{"formula": "Al2 Lu1 O6 Y1", "sg": "P3̄m1, no. 164", "case": "+3.6% axial strain in the [0001] direction", "xc": "r²SCAN", "calculated electronic band gap [eV]": 4.3}
{"formula": "Cd1 N2 Rb1 Y1", "sg": "P4̄m2, no. 115", "xc": "GGA-PBEsol", "remark": "doubtful: the gap is so narrow that the bands may be crossed or inverted", "calculated electronic band gap [eV]": 0.1}
{"formula": "cubic ZrO₂", "sg": "Fm3̄m, no. 225", "xc": "PBE0@PBE", "calculated electronic band gap [eV]": 6.1, "experiment": "band gap = 5.8 eV (cubic fluorite, indirect)"}
{"formula": "In3 Ni2", "sg": "P3̄m1, no. 164", "case": "under 8 GPa", "xc": "GGA-PBE", "calculated electronic band gap [eV]": 0.0}
{"formula": "Ge1 Si13", "sg": "R3m, no. 160", "case": "under biaxial strain of +2.4% in the (0001) plane", "xc": "GGA-PBEsol", "calculated electronic band gap [eV]": 0.3}
{"formula": "Li2 Mo1 O6 Ti1", "sg": "R3, no. 146", "case": "under biaxial strain of +3% in the (112̄0) plane", "xc": "GGA-PBEsol", "calculated electronic band gap [eV]": 2.7}
{"formula": "Ba2 Hf1 O6 Zr1", "sg": "Fm3̄m, no. 225", "xc": "HSE06@PBE", "calculated electronic band gap [eV]": 5.1}
{"formula": "O2 W1", "case": "2D slab", "xc": "HSE06@PBE", "calculated electronic band gap [eV]": 2.2}
{"formula": "La1 Lu1 O2 S1", "sg": "P3m1, no. 156", "case": "under biaxial strain of +1.5% in the (0001) plane", "xc": "PW91", "calculated electronic band gap [eV]": 2.6}
{"formula": "Hf1 O4 Ti1", "sg": "I4₁md, no. 109", "case": "under biaxial strain of +2.25% in the (001) plane", "xc": "HSE", "calculated electronic band gap [eV]": 3.9, "experiment": "Hf1 O4 Ti1 (orthorhombic, Pbcn): optical gap = 3.42 eV (nanostructure, nanocrystalline sputtered film, allowed indirect transition, optical transmission)"}
{"formula": "Pb1 S4 Si1 Zn1", "sg": "R3m, no. 160", "xc": "LDA", "calculated electronic band gap [eV]": 0.0}
{"formula": "Zn3S2Te", "sg": "P3m1", "xc": "r²SCAN", "calculated electronic band gap [eV]": 0.8}